First-principles data

PBEsol gives TaNb2V2Mo (space group Cmmm) a lowest zone-center optical phonon frequency (negative if imaginary) of 48.83 cm⁻¹.

r²SCAN gives GeO<sub>8</sub>SnSr<sub>4</sub> (space group C2/m, no. 12) a ΔH<sub>f</sub> of -2.66 eV per atom.